Simulation summary

GFN1-xTB (tight binding) gives Ti2SeS (Imm2, #44) a density of states within about 0.2 eV of the Fermi level of 2.759 states/eV per atom and a mean Fermi velocity of 0.513 10⁵ m/s.
PBE gives PbZnSeTe (Fmmm, #69) (at 6 GPa) a density of states within about 0.2 eV of the Fermi level of 0.443 states/eV per atom.
PBEsol gives HfTa4C5 (tetratantalum hafnium pentacarbide) (R-3m, #166) a density of states within about 0.2 eV of the Fermi level of 0.273 states/eV per atom.
r2SCAN gives Pd4GeSi (P-6m2, #187) a density of states within about 0.2 eV of the Fermi level of 0.462 states/eV per atom.
PBEsol gives WMo (C2/m) (+1% uniaxial strain along [010]) a density of states within about 0.2 eV of the Fermi level of 0.542 states/eV per atom, an energy relative to the unstrained cell of 1.721 meV/atom and a uniaxial stress, positive in tension of 3.590 GPa.
PBEsol gives Ag3Zn3Sn2 (Pm, #6) (+1% biaxial strain in the (010) plane) a density of states within about 0.2 eV of the Fermi level of 0.288 states/eV per atom, an energy relative to the unstrained cell of 0.854 meV/atom and a mean in-plane stress, positive in tension of 0.893 GPa.
r2SCAN+rVV10 predicts that Pt3SSe5 (P3m1, #156) has a density of states within about 0.2 eV of the Fermi level of 0.170 states/eV per atom.
LAK predicts that Ti3AlN4 (Pm-3m, #221) has a density of states within about 0.2 eV of the Fermi level of 0.351 states/eV per atom.